When monoclinic Ni<sub>3</sub>Ag<sub>6</sub>InSb (space group Cm, monoclinic) is calculated with AM05 (remark: doubtful: it includes the strain energy of another functional's geometry), the ΔE<sub>mix</sub> vs. C2/m Ni<sub>3</sub>Ag<sub>6</sub>In<sub>2</sub> and C2/m Ni<sub>3</sub>Ag<sub>6</sub>Sb<sub>2</sub> is -1.256 meV/atom.